* BaAg2ScSe4 (I222): r2SCAN+rVV10 λ_dip (reflectance) 610 nm, reflectivity at the dip wavelength 15 %
* NiHf2N2 (I4/mmm): DFT (r2SCAN) λ_dip (reflectance) 480 nm, reflectivity at the dip wavelength 27 %
* AuTi4SiN2 (No. 187): DFT (r2SCAN) λ_dip (reflectance) 620 nm, reflectivity at the dip wavelength 51 %
* Zn4NiLa (No. 187): DFT (r2SCAN) λ_dip (reflectance) 600 nm, reflectivity at the dip wavelength 50 %
* CrMo (No. 221): DFT (r2SCAN) λ_dip (reflectance) 440 nm, reflectivity at the dip wavelength 57 %
* Au2S (P4/nmm): r2SCAN+rVV10 λ_dip (reflectance) 510 nm, reflectivity at the dip wavelength 31 %
* Cd2Tm (No. 191): DFT (r2SCAN) λ_dip (reflectance) 490 nm, reflectivity at the dip wavelength 41 %
* CrVB (No. 62): DFT (r2SCAN) λ_dip (reflectance) 500 nm, reflectivity at the dip wavelength 54 %
* AlZnLa2 (No. 123): DFT (r2SCAN) λ_dip (reflectance) 610 nm, reflectivity at the dip wavelength 57 %
* CuMoHf (No. 129): DFT (r2SCAN) λ_dip (reflectance) 690 nm, reflectivity at the dip wavelength 49 %
* Pd3FeSc4 (No. 123): DFT (r2SCAN) λ_dip (reflectance) 400 nm, reflectivity at the dip wavelength 30 %
* ZnRu3V2 (No. 123): DFT (r2SCAN) λ_dip (reflectance) 400 nm, reflectivity at the dip wavelength 62 %
* BiPdSr (No. 62): r2SCAN+rVV10 λ_dip (reflectance) 660 nm, reflectivity at the dip wavelength 29 %
* Ga2RhY6 (No. 189): DFT (r2SCAN) λ_dip (reflectance) 460 nm, reflectivity at the dip wavelength 42 %
* PdCo2Hf (No. 123): DFT (r2SCAN) λ_dip (reflectance) 400 nm, reflectivity at the dip wavelength 56 %
* AlVNb6 (No. 65): DFT (r2SCAN) λ_dip (reflectance) 410 nm, reflectivity at the dip wavelength 52 %